First-principles data

ScNbGe₂Te₂ (P4mm) by r2SCAN => DOS within ~0.2 eV of EF 0.306 states/eV per atom
ordered FeS₀.₅Se₀.₅ (P4mm) by rVV10 (remark: doubtful) => DOS within ~0.2 eV of EF 0.639 states/eV per atom, mean carrier speed at the Fermi energy 2.659 10⁵ m/s, VRH shear modulus G 26.41 GPa, aggregate Young's modulus Y (VRH) 67.09 GPa, elastic constant C11 132.1 GPa, elastic constant C12 68.54 GPa
PdNiSi (F-43m) by WC => DOS within ~0.2 eV of EF 0.618 states/eV per atom, mean carrier speed at the Fermi energy 6.574 10⁵ m/s
Ga₂Al₂NAs₃ (R3m) by PBE => DOS within ~0.2 eV of EF 0.078 states/eV per atom
tetragonal WB, ε_biax = +1.6% in the (001) plane by LDA => DOS within ~0.2 eV of EF 0.311 states/eV per atom
TiCoSi (P-62m), uniaxially strained by -2% along [1-100] by PBEsol => DOS within ~0.2 eV of EF 0.680 states/eV per atom, strain energy 4.136 meV per atom, uniaxial stress (+ tensile, − compressive) -5.344 GPa
MgLu₂In (Fm-3m) by PBEsol => DOS within ~0.2 eV of EF 0.677 states/eV per atom, mean carrier speed at the Fermi energy 3.667 10⁵ m/s, VRH shear modulus G 29.30 GPa, aggregate Young's modulus Y (VRH) 75.81 GPa, elastic constant C11 72.15 GPa, elastic constant C12 55.81 GPa
Ag3CuIn4 (Pmm2) by PBE => DOS within ~0.2 eV of EF 0.376 states/eV per atom
AgIn (P3m1), ε_biax = +2.4% in the (0001) plane by SCAN (remark: doubtful: the k-mesh, or the interpolation on it, may be too coarse) => DOS within ~0.2 eV of EF 0.330 states/eV per atom
cubic perovskite RbBiO3 (Pm-3m), on the lattice of CsBiO3 by PBEsol => DOS within ~0.2 eV of EF 0.515 states/eV per atom
fluorite-type NiSi₂, uniaxially strained by +1.2% along [001] by PBE => DOS within ~0.2 eV of EF 0.305 states/eV per atom, mean carrier speed at the Fermi energy 6.814 10⁵ m/s, strain energy 0.470 meV per atom, uniaxial stress (+ tensile, − compressive) 0.940 GPa
Ti₂Ni₂GeSi₃ (Pm), ε_biax = +2% in the (001) plane by LDA => DOS within ~0.2 eV of EF 0.608 states/eV per atom, strain energy 7.028 meV per atom, average of the two in-plane principal stresses (tension taken as positive) 4.117 GPa
HfMoS₅ (Pm) by PBEsol => DOS within ~0.2 eV of EF 0.415 states/eV per atom
AlInMnNi (P4/mmm), +3% (001) biaxial strain, out-of-plane dimension fixed by r2SCAN => DOS within ~0.2 eV of EF 0.453 states/eV per atom, spin polarisation of the electronic states near the Fermi level -9.87 %, maximum local spin moment 3.546 μ_B
A15 V₃Ge (Pm-3n), ε_biax = -3% in the (001) plane by LDA => DOS within ~0.2 eV of EF 1.053 states/eV per atom, strain energy 16.12 meV per atom, average of the two in-plane principal stresses (tension taken as positive) -9.713 GPa
KIn₂CSb (P4mm) by LDA (remark: doubtful) => DOS within ~0.2 eV of EF 0.308 states/eV per atom
FeCoCuPb (F-43m) by WC (remark: doubtful) => DOS within ~0.2 eV of EF 0.420 states/eV per atom, spin polarisation of the electronic states near the Fermi level -4.66 %
V2SnSiH2 (Pmm2), on the lattice of V2SnGeH2 by PW91 => DOS within ~0.2 eV of EF 0.505 states/eV per atom
MoVS₄ (P-6m2) by PBE+D3(BJ) => DOS within ~0.2 eV of EF 0.315 states/eV per atom, spin polarisation of the electronic states near the Fermi level -36.60 %, maximum local spin moment 0.606 μ_B
AlSb (Pmmn), +1.6% biaxial strain in the (100) plane, other dimensions held by PBEsol => DOS within ~0.2 eV of EF 0.500 states/eV per atom, mean carrier speed at the Fermi energy 7.290 10⁵ m/s, strain energy 5.391 meV per atom, average of the two in-plane principal stresses (tension taken as positive) 2.084 GPa
NbMo₂CrN₄ (P2/m), ε_biax = +3% in the (100) plane by LDA => DOS within ~0.2 eV of EF 0.563 states/eV per atom, maximum local spin moment 0.000 μ_B
PtNiGeSi (Pm), ε_biax = +3% in the (100) plane by r2SCAN+rVV10 => DOS within ~0.2 eV of EF 0.289 states/eV per atom
β-Mo₂N, +2.4% (001) biaxial strain, out-of-plane dimension fixed by LDA => DOS within ~0.2 eV of EF 0.708 states/eV per atom
Zr₂Ti₂NbN₅ (Immm) by PBE => DOS within ~0.2 eV of EF 0.418 states/eV per atom
Mo₆PtAl (Pm-3), uniaxially strained by -2% along [001] by PBEsol (remark: doubtful) => DOS within ~0.2 eV of EF 0.605 states/eV per atom
InFe₂GaO₆ (P-3m1) by PBE (remark: doubtful) => DOS within ~0.2 eV of EF 0.621 states/eV per atom, spin polarisation of the electronic states near the Fermi level 21.32 %
IrCo2Si6 (Immm) by PBEsol => DOS within ~0.2 eV of EF 0.332 states/eV per atom
HAuO₂ (Pmn2₁), under 10 GPa by PBE => DOS within ~0.2 eV of EF 0.380 states/eV per atom
HfTa₂WC₄ (R3m) by PBEsol => DOS within ~0.2 eV of EF 0.299 states/eV per atom
Hf3Zr3O2 (C2), +1% biaxial strain in the (001) plane by PBEsol => DOS within ~0.2 eV of EF 0.653 states/eV per atom, strain energy 2.761 meV per atom, average of the two in-plane principal stresses (tension taken as positive) 2.720 GPa
GdCo₂SnGe (I4mm) by PBE => DOS within ~0.2 eV of EF 0.744 states/eV per atom, spin polarisation of the electronic states near the Fermi level 2.55 %, maximum local spin moment 6.784 μ_B
SrZrSb2 (R-3m), on the lattice of SrZrBi2 by PBEsol => DOS within ~0.2 eV of EF 0.253 states/eV per atom, mean carrier speed at the Fermi energy 5.552 10⁵ m/s